Simulation summary

PtCu3Al [R3m, no. 160], neutral Cu vacancy (next to 3 Al and 9 Cu), 35-atom supercell, elemental reference states | PET-OMat-S (machine-learned potential) | defect formation energy: 1.16 eV